r2SCAN+rVV10 predicts that the band of the bend of OH bonded to Si (mixed with the Si-O stretch of OH bonded to Si; motion of the slab's own bonds; the higher in wavenumber of 2 such; one mode per cell) at the reacting site after the step Hf-O-H* + TiCl4 → Hf-O-TiCl3* + HCl (earlier: HfCl4 binds at O-H and loses Cl as HCl, then H2O replaces the grafted group's Cl with OH, releasing HCl (three times)) on α-cristobalite SiO₂(101) surface with 4.9 single silanol groups per nm² (simulation cell of 1.6 nm²) (remark: such values missed their lab check in r2SCAN+rVV10; the product may have lower forms) has a harmonic wavenumber of 959 cm-1.

DFT-HSE06 predicts that Si on Hf's site next to a vacancy of O in HfO2 (space group Pca21) (charge +1, spin 1/2, on the O site with 4 Hf at a mean 2.18 Å, about C1 symmetry, nucleus: O with 4 Hf at 2.12 to 2.23 Å, 2.21 Å from the atom with the most spin) (remark: the electron may be partly the host's own) has a principal ¹⁷O hyperfine value (smallest in size) of -9.45 MHz, a principal ¹⁷O hyperfine value (middle in size) of -9.61 MHz, a principal ¹⁷O hyperfine value (largest in size) of -21.3 MHz and a core-polarization part of the isotropic ¹⁷O hyperfine coupling of 2.17 MHz.